HoIn3 (Pm-3m) by PBEsol, Reuss's bound at 300 K -> B_R (300 K, PBEsol) 60 GPa
La2Ir3Ge4 (Cmcm) by r2SCAN -> ΔE_f -0.88 eV per atom
LiYCSe (C2/m) by isotropic Eliashberg theory in PBEsol -> isotropic Migdal–Eliashberg critical temperature 6.5 K
NaAlSi2 (I-42d) by r2SCAN -> calculated density 2.18 g cm⁻³, energy above the convex hull of competing phases 101 meV atom⁻¹, cohesive energy 3.51 eV per atom
Li3WO3N (I-43m) by r2SCAN -> magnetic moment 0.00 μB/atom
Y2ZrO5 (P-1) by r2SCAN -> volume per atom 13.6 Å3/atom
LaTh2 (P4/nmm) by isotropic Eliashberg theory in PBEsol -> isotropic Migdal–Eliashberg critical temperature 2.5 K
CsPbSn4 (P6/mmm) by r²SCAN+rVV10, from the optical spectrum -> Drude plasma frequency 5.70 eV
FeIr7 (Fm-3m) by r2SCAN -> largest atomic magnetic moment 3.40 μ_B, net magnetization 0.00 T, magnitude of the spin polarisation of the Fermi-level density of states 0.0 %, ferromagnetic stabilization energy relative to the lowest competing magnetic order -100 meV per magnetic atom
CdGeN2 (I-42d) by a calculation of effective masses (r²SCAN on HSE06's structure, without spin-orbit coupling) -> ⟨m_h*⟩ (r²SCAN) 1.27 m0, DOS effective mass of electrons m_de 0.15 m0, effective electron mass m_n* in the direction of lowest mass 0.14 m0, m*_e along the heaviest axis 0.16 m0, CB to CB+1 separation ΔE at the CBM k-point 2.46 eV, hole DOS mass 2.59 m0
cristobalite-type BAsO4 by PBEsol -> ΔE_f -1.75 eV per atom
chalcopyrite CuInTe2 by rev-vdW-DF2 -> magnetic moment 0.00 μB/atom
Re3Al (P63/mmc) by r2SCAN -> volume per atom 14.6 Å3/atom
NaCu3O2 (Ibam) by r2SCAN -> m_e* 1.37 m0
Cu2Zr5Te12 (P-3m1) by PBEsol -> calculated density 6.58 g cm⁻³, DOS at the Fermi level 0.36 per eV per atom
Ti2BN (Cmcm) by r²SCAN+rVV10 -> calculated density 4.99 g cm⁻³, energy above the convex hull of competing phases 17 meV atom⁻¹, cohesive energy 6.72 eV per atom, DOS at the Fermi level 0.34 per eV per atom